{"formula": "glassy Si-La-O-N (cation ratio Si:La = 66:34, N/(N+O) = 0.15)", "xc": "r2SCAN+rVV10", "remark": "a learned potential made the glass; this method failed its lab check; its conductivities tend to be low", "Allen–Feldman thermal conductivity κ_AF at room temperature [W m-1 K-1]": 0.686, "α(300 K) [mm²/s]": 0.347}
{"formula": "glassy Ga–Ge–Se (29 at.% Ga, 13 at.% Ge and 58 at.% Se)", "xc": "r2SCAN+rVV10", "remark": "a learned potential made the glass; this method failed its lab check; its conductivities tend to be low", "Allen–Feldman thermal conductivity κ_AF at room temperature [W m-1 K-1]": 0.223, "α(300 K) [mm²/s]": 0.153}